| Compound | Space group | System | Functional | Remark | Result | measured |
|---|---|---|---|---|---|---|
| Ge7Si5 | P3m1, No. 156 | arsenic atom occupying a silicon lattice site (site 2 of 5), 1-in-15 replacement | PBE | - | lattice constant a 4.009 Å; lattice constant c 19.56 Å; mean distance from the doped site to its 4 nearest neighbours 2.539 Å; change in volume per atom 1.372 % | - |
| FLi | Fm-3m, No. 225 | - | r2SCAN | - | mean electronic relative permittivity 1.992; long-wavelength refractive index (mean over directions) 1.411; birefringence (extraordinary less ordinary index) 0.000 | electronic permittivity 1.92 (rock salt), refractive index 1.36 (at 3500 nm) |
| TiIrO4 | P-421m | In substituting for Ti, 1 in 4 | MS2 | doubtful: it includes the strain energy of another functional's geometry | substitution energy 5.20 eV | - |
| 2H-I2Pb | P-3m1, No. 164 | nanosheet, 2L | HSE06@PBE | - | electron affinity 3.60 eV | - |
| Cu5Zn2 | C2/m, No. 12 | (001) facet, 5.8-Å-thick slab | PBEsol | - | density of states within about 0.2 eV of the Fermi level 0.272 states/eV per atom | - |
| Ni3Si | R-3m | Au substituting for Ni, under +1.2% of biaxial strain in the (111) plane, 16.7% Au | PBEsol | - | density of states within about 0.4 eV of the Fermi level 0.497 states/eV per atom | - |
| BiS2 | C2/m, No. 12 | - | PBEsol | - | lattice constant a 15.77 Å; lattice constant b 3.995 Å; lattice constant c 11.21 Å; density 6.524 g/cm³; mean distance to the nearest neighbour 2.462 Å; β of the conventional cell 128.0 ° | - |
| CaNiP2Zn | I-4m2, No. 119 | (100) facet, 5.8-Å-thick slab | PBE+rVV10L | - | work function 4.19 eV | - |
| MgZn2S2Se | P3m1 | As substituting for Se, under +1.5% of biaxial strain in the (0001) plane (on the ordered crystal's own axes), 1 in 4 | PBE | - | substitution energy 1.99 eV | - |
| WMo3S8 | Pmm2 | Sb substituting for Mo (site 3 of 3), 1 in 6 | PET-OMat-S (machine-learned potential) | doubtful: it includes the strain energy of another functional's geometry | substitution energy 5.51 eV | - |
| rock-salt CsF | - | neutral fluorine vacancy, 32-site supercell, μ_F at the F-rich limit | PBEsol | - | formation energy 5.99 eV | - |
| Al3GaO6 | R3, No. 146 | - | PBEsol | - | highest zone-centre vibration of the computed cell 716.3 cm⁻¹ | - |
| Fe | - | (0001) film, about 10 Å thick, with Co for the outermost Fe | PBEsol | doubtful | density of states within about 0.2 eV of the Fermi level 1.076 states/eV per atom; spin polarisation near the Fermi level -0.78 %; largest spin moment on one atom 1.472 μB | - |
| B27 SiTi | - | bismuth atom occupying a silicon lattice site, 1-in-16 replacement | PBE | - | substitution energy 3.28 eV | - |
| MgZn3O4 | P3m1 | neutral Li interstitial, 32-atom cell | PBE | - | largest shift of a host atom 0.137 Å | - |
| GaInS3 | R3c, No. 161 | (11-20) facet, 9.5-Å-thick slab | PET-OMAD-S (machine-learned potential) | - | surface energy 0.41 J/m² | - |
| AlAs4Ga2In | P-42m, No. 111 | - | vdW-DF-C09 | - | volume 24.5 Å³ per atom | - |
| AsFeS | P2_1/c, No. 14 | (001) facet, 7.9-Å-thick slab | PBEsol | doubtful | mean distance to the nearest neighbour 2.180 Å; distance between the film's outermost nuclei 6.084 Å; shortest distance between two atoms 2.109 Å | - |
| Al6O13Sr4 | I-43m, No. 217 | - | rigid-ion Morse (force field) | - | volume 16.2 Å³ per atom | - |
| NiPdRuSi6 | I4mm, No. 107 | (100) facet, 7.8-Å-thick slab | PBE | - | work function 4.85 eV | - |
| Al2AsP | R3m, No. 160 | - | PBE | - | lattice constant a 3.972 Å; lattice constant c 38.90 Å | - |
| Ga2AlSbAs2 | I-4m2 | (100) surface, 4.1 Å film | PBEsol | - | ionization energy 4.94 eV | - |
| CuO2Sn | P4mm, No. 99 | nanosheet, number of layers: 1 | LDA | - | work function 5.50 eV | - |
| CdHgTe2 | R3m, No. 160 | - | Stillinger-Weber (force field) | - | volume 33.8 Å³ per atom | - |
| CoRhAl | P3m1 | (11-20) surface, 4.0 Å film | AM05 | - | work function 3.98 eV | - |
| Al4As2PSb | Cmmm, No. 65 | - | r2SCAN | - | density 4.506 g/cm³; mean distance to the nearest neighbour 2.597 Å; lattice constant a 7.686 Å; lattice constant b 10.66 Å; lattice constant c 3.692 Å; mean distance from Al to its 6 nearest neighbours 2.668 Å | - |
| Se4TaW | - | iron atom occupying a tantalum lattice site in a sheet, 1-in-6 replacement | r2SCAN | doubtful | work function 5.38 eV | - |
| BiPtY | F-43m, No. 216 | (110) facet, 9.5-Å-thick slab | PBE | doubtful: the gap is so narrow that the bands may be crossed or inverted | computed smallest direct gap 0.016 eV | - |
| In2SeS | Pmn21 | - | AM05 | - | computed band gap 0.59 eV | - |
| Al2InN3 | - | thin (11-20)-oriented layer, about 10 Å thick, orientation given in the ordered crystal's axes, with yttrium in place of the outermost indium | HSE06@PBE | - | computed band gap 2.50 eV | - |
| rhombohedral Sb | - | (0001) facet, 14.7-Å-thick slab | PBEsol | - | surface energy 0.29 J/m² | - |
| stishovite (O2Si) | P4_2/mnm, No. 136 | (110) facet, 5.9-Å-thick slab | HSE06@PBE | - | ionization energy 9.50 eV | O2Si (amorphous): ionisation energy 9.4 eV |